a-SiO2 (4.1 OH/nm²), Mo(CO)6 adsorbed on a full inhibitor layer of pivalic acid (bound by tBuCOOH + OH* → C5H9O2* + H2O; 2.8 per nm²), 1.45 nm² supercell
functional: transition-state theory on optB88-vdW//r²SCAN+rVV10
remark: not checked against measurements; one patch of a glass that a learned potential made; the slab has a lower form; with estimated vibrations
Arrhenius activation energy of molecular desorption at 250 °C: 0.63 eV
common logarithm of k_des in s⁻¹ for the molecularly adsorbed species leaving intact at 150 °C: 8.9
common logarithm of k_des in s⁻¹ for the molecularly adsorbed species leaving intact at 250 °C: 10.4
common logarithm of k_des in s⁻¹ for the molecularly adsorbed species leaving intact at 350 °C: 11.3

a-Si3N4 with 4.3 NH2/nm² and 4.3 NH/nm², HfCl4 adsorbed on a full inhibitor layer of 2,2,6,6-tetramethyl-3,5-heptanedione (enol) (bound by Hthd + NH2* → C11H19O2* + NH3; 1.7 per nm²), less one molecule per cell,, 1.16 nm² supercell
functional: transition-state theory on r²SCAN+rVV10
remark: not checked against measurements; one patch of a glass that a learned potential made; the reference layer relaxed to a lower form; the slab has a lower form; with estimated vibrations
Arrhenius activation energy of molecular desorption at 250 °C: 1.93 eV
log10 A (s⁻¹), molecular desorption, 250 °C: 18.0
common logarithm of k_des in s⁻¹ for the molecularly adsorbed species leaving intact at 150 °C: -5.0
common logarithm of k_des in s⁻¹ for the molecularly adsorbed species leaving intact at 250 °C: -0.6
common logarithm of k_des in s⁻¹ for the molecularly adsorbed species leaving intact at 350 °C: 2.4